Simulation summary

| compound | theory | remark | association energy for neutral defects (> 0 is attractive) [eV] |
|---|---|---|---|
| free-standing 2H-WSe$_{2}$ monolayer with W replacing one Se atom and a neighbouring Se atom missing from the same plane | r2SCAN+rVV10 | not checked against measurements | 0.94 |
| adjacent Mo and Se vacancies in a freestanding 2H-MoSe$_{2}$ monolayer | rev-vdW-DF2 | not checked against measurements | 1.93 |
| Hf on Mo's site beside a vacancy of S in free-standing monolayer 2H-MoS2 | HSE06 | not checked against measurements | 0.39 |
| Nb on W's site beside a vacancy of S in free-standing monolayer 2H-WS2 | rev-vdW-DF2 | not checked against measurements | 0.06 |